First-principles data

r2SCAN predicts that one sulfur atom introduced into the amorphous Ti37Al27C36 structure (in one cell, at the most stable site, with nearby atoms Ti 2.41, Ti 2.45, Ti 2.47, Ti 2.52, Ti 2.57, Ti 2.66, Al 2.69, Ti 2.86 Å away, without zero-point energy) (remark: not checked against measurements; a most stable site has a host atom moved to another place, and a lower one may have been missed; a learned potential made the glass) has an absorption energy per atom at the most stable site relative to triplet-state S2 gas of -1.81 eV. PBEsol ΔSCF on r2SCAN+rVV10 geometries gives a surface Al atom (bonded to 3 N and F; 1.8 Å below the adsorbate-free surface's top heavy atom) beside intact adsorbed acetic acid on AlN(0001) with 75% F coverage relative to the top-layer Al sites (coverage 1.00 × 10¹⁴ cm⁻²) (remark: its lab check passed, but had no case like this; the slab has an unscreened polarization field; the slab's own field lowers the top's lines by roughly 0.55 eV against the substrate's; its calibration, in a metal, may not carry over; a bond of the surface opens) an Al 2p3/2 core-level binding energy (CLBE, from the surface's pre-adsorption vacuum level, aligned to one measured peak) of 80.72 eV. ωB97M-V//ωB97X-D3(BJ) gives gaseous PdCl2(tmeda) (name: dichloro(tetramethylethylenediamine)palladium) a Pd 4d contribution to the orbital occupied by the extra electron at the optimized anion geometry of 55 %, a Cl 3p contribution to the orbital occupied by the extra electron at the optimized anion geometry of 25 %, a N 2p contribution to the orbital occupied by the extra electron at the optimized anion geometry of 12 % and a r.m.s. radius of the attached electron's orbital in the geometry-optimised anion of 2.0 Å. HSE06 on r2SCAN geometries gives an O atom (bonded to 3 Ga; 2.87 Å from the defect) at an O vacancy (charge 0; the missing O was bonded to 3 Ga; nearest metals Ga at 1.4 Å, Ga at 1.7 Å, Ga at 2.0 Å, Ga at 3.3 Å and Ga at 3.7 Å) in amorphous In-Ga-Zn oxide (In:Ga:Zn = 1:4:1) (remark: such values missed their lab check; a learned potential made the glass; includes a lasting rearrangement of the glass) a nuclear quadrupole coupling constant C_Q of ¹⁷O of 5.74 MHz. ωB97M-V//ωB97X-D3(BJ) (ωB97X-V for some structures) gives the gas-phase protolysis Ru(acac)2(CO)2 + HCl → Ru(acac)Cl(CO)2 + Hacac (Hacac: acetylacetone (enol), acac: acetylacetonate) a transmission coefficient κ (Eckart tunneling, highest TS, 100 °C) of 1, a transmission coefficient κ (Eckart tunneling, highest TS, 200 °C) of 1, a transmission coefficient κ (Eckart tunneling, highest TS, 300 °C) of 1 and a transmission coefficient κ (Eckart tunneling, highest TS, 400 °C) of 1. r2SCAN gives the Cu_i defect in Si2CN4 [Aea2] a shortest Cu–N bond length, q = +2 of 2.04 Å, a shortest Cu–N bond length, q = +1 of 2.07 Å, a shortest Cu–C bond length, q = -1 of 1.81 Å, a shortest Cu–C bond length, q = -2 of 1.90 Å and a shortest Cu–C bond length, q = -3 of 1.87 Å. DD-PBE0 on r2SCAN geometries gives one excess Ag atom in amorphous Si-rich silicon nitride (SiN) hydrogenated to 13 at.% H (q = 0, ensemble mean over amorphous models, lowest-energy site in each) (remark: not checked against measurements; the glass is a bond-switching model; the guest binds to a flaw of the glass in some cells) a solution energy (atomic Ag reference) of -0.20 eV. r2SCAN+rVV10 gives antipolar Pbca HfO2 co-doped with 12.5% Al and 6.25% Si on the cation sublattice and charge-compensated by 3.12% vacancies on the O sublattice (zero external stress, random alloy modelled by one Hf26Al4Si2O62 SQS) a volume per cation site of 31.84 Å³.